Calculated properties

Within DFT-LDA, defect chalcopyrite zinc gallium selenide is found to have a cell parameter a of 5.433 Å and a c of 10.746 Å. When it is measured, a = 5.496, c = 10.99 Å (defect chalcopyrite, 298 K, structure assignment uncertain).